DFT results

Q: What does DD-PBE0 on HSE06 geometries give for a substitutional phosphorus impurity at the gallium site (P_Ga) in GaAs (charge +1, spin 1/2, about C3v symmetry, nucleus: As with 1 P at 2.46 Å and 3 Ga at 2.48 to 2.49 Å, with the most spin, mean of 3 alike) (remark: the isotropic part lacks core polarization)?
A: The isotropic part of the ⁷⁵As hyperfine interaction is 224 MHz and the ⁷⁵As anisotropic hyperfine constant b (A∥ = a + 2b) is 47.1 MHz.